DFT results

1. Pm-3m VTc(110) on P63/mmc Hf3Al3C5(0001): r2SCAN+rVV10 work of separation 3.80 J/m², shortest distance across 2.54 Å, contact potential 1.77 eV
2. Fm-3m PbSe(110) on Pnnm FeP2(010), fit 2: r2SCAN+rVV10 work of separation 0.644 J/m², shortest distance across 2.28 Å, interface dipole -1.04 eV
3. SnS2 (0001)/hexagonal Si3N4 (0001) interface: r2SCAN+rVV10 work of separation 0.555 J/m², shortest distance across 2.34 Å, interface dipole -0.693 eV
4. Dy2O2Te (103)/AlInAs2 (112) [zincblende (110)] interface: r2SCAN+rVV10 work of separation 1.04 J/m², shortest distance across 1.84 Å, interface dipole -1.10 eV
5. TiPtGe (110)/CuInTe2 (110) interface: r2SCAN+rVV10 work of separation 2.01 J/m², shortest distance across 2.39 Å, interface dipole -0.0264 eV
6. cubic CdS (110)/AlWO4 (20-1) interface: r2SCAN+rVV10 work of separation 0.351 J/m², shortest distance across 2.37 Å, interface dipole 0.313 eV
7. Fm-3m Al(100) on C2/m Gd3BiO3(100): r2SCAN+rVV10 (remark: this method failed a lab check: work of separation) work of separation 1.34 J/m²
8. LiF (100)/MoSe2 (0001) interface: r2SCAN+rVV10 work of separation 0.297 J/m², shortest distance across 3.07 Å, interface dipole -0.379 eV
9. Sn (100)/Pt3Ge (101) interface: r2SCAN+rVV10 work of separation 2.24 J/m², shortest distance across 2.66 Å, contact potential -1.24 eV
10. Im-3m Li(100) on Pnma Ru4Si3(001), fit 2: r2SCAN+rVV10 work of separation 2.54 J/m², shortest distance across 2.45 Å, contact potential -1.67 eV
11. rhombohedral MoS2 (0001)/KDyS2 (0001) interface: r2SCAN+rVV10 work of separation 0.297 J/m², shortest distance across 3.22 Å, interface dipole 2.56 eV
12. PdGa (100)/TiSi (210) interface: r2SCAN+rVV10 work of separation 2.44 J/m², shortest distance across 2.48 Å, contact potential 0.118 eV
13. ScVO4 (110)/TiO2 (100) (P4_2/mnm) interface, lattice match 2: r2SCAN+rVV10 work of separation 1.65 J/m², shortest distance across 1.79 Å, interface dipole -0.137 eV
14. TaTe4 (110)/SrCN2 (01-12) interface, lattice match 2: r2SCAN+rVV10 (remark: this method failed a lab check: work of separation) work of separation 0.229 J/m²
15. CdSnP2 (110)/tetragonal BaTiO3 (110) interface: r2SCAN+rVV10 work of separation 1.07 J/m², shortest distance across 2.10 Å, interface dipole 1.60 eV
16. Fm-3m TiN(100) on R-3m RbSmS2(0001): r2SCAN+rVV10 (remark: this method failed a lab check: work of separation) work of separation 0.215 J/m²